Calculated properties

SnVF5 (Immm, no. 71), spins alternating (110) planes / DFT (PBEsol) / atomic volume 16.1 Å^3/atom
NaBiS2 (R-3m, no. 166), started as P-3m1 / PET-OMAD-S (machine-learned potential) / atomic volume 23.5 Å^3/atom
TlPbGeO3F (P-6m2, no. 187), at 5 GPa / hybrid DFT (HSE06) / calculated direct band gap 3.704 eV
AuGaS2 (P42/m, no. 84) / DFT (r2SCAN) / enthalpy of formation -0.52 eV/atom